According to r2SCAN on HSE06 geometries, a beryllium-for-aluminum substitution next to a hydrogen interstitial in w-AlN (charge -1, spin 1/2, about Cs symmetry, nucleus: Al with 4 N at 1.87 to 1.90 Å, 4.0 Å from the atom with the most spin) (remark: this charge is never the stable one) has a quadrupole coupling eQVzz/h of ²⁷Al of 2.03 MHz and a net spin on the atom (in its Voronoi cell) of 0.010 electrons. According to HSE06, interstitial Co in alpha-Al2O3 (space group R-3c) (charge +1, spin 1, about S6 symmetry, nucleus: Al with 6 O at 1.84 to 2.01 Å and 1 Co at 2.18 Å, 2.18 Å from the atom with the most spin, mean of 2 alike) has a quadrupole coupling eQVzz/h of ²⁷Al of -5.38 MHz, a field-gradient asymmetry η of 0.00, a net spin on the atom (in its Voronoi cell) of -0.013 electrons, a net s spin on the atom (in its PAW sphere) of -0.004 electrons, a net p spin on the atom (in its PAW sphere) of -0.005 electrons and a net d spin on the atom (in its PAW sphere) of -0.003 electrons.